| formula | system | theory | remark | result |
|---|---|---|---|---|
| unsupported 5-cation-layer ZrO$_{2}$ (211) slab cleaved from the antipolar Pbca phase | indexing cell 10.1 Å × 5.3 Å × 5.1 Å, H$_{2}$O uptake of 8 per 91 Å² per side | LDA on r2SCAN+rVV10 geometries | not checked against measurements | energy relative to the bulk monoclinic (P21/c) phase and free H2O at 0 K -172.9 meV per cation; energy of the crystal that it was cut from relative to the bulk monoclinic (P21/c) phase 26.4 meV per cation |
| a free-standing (100) film of 6 cation layers cut from antipolar orthorhombic (Pbca) Hf0.5Zr0.5O2 | indexed on a 10.0 × 5.2 × 5.1 Å cell, Hf and Zr in alternate planes, with 3 H2O taken up on each face per 27 Å² cell | LDA on r2SCAN+rVV10 geometries | not checked against measurements | energy relative to the bulk monoclinic (P21/c) phase and free H2O at 0 K -253.8 meV per cation; energy of the crystal that it was cut from relative to the bulk monoclinic (P21/c) phase 26.8 meV per cation |
| a free-standing (110) film of 6 cation layers cut from tetragonal (P42/nmc) HfO2 | indexed on a 3.6 × 3.6 × 5.2 Å cell, with 2 H2O taken up on each face per 26 Å² cell | r2SCAN on r2SCAN+rVV10 geometries | not checked against measurements; it may have no barrier to the lower form; only metastable | energy relative to the bulk monoclinic (P21/c) phase and free H2O at 0 K 70.9 meV per cation |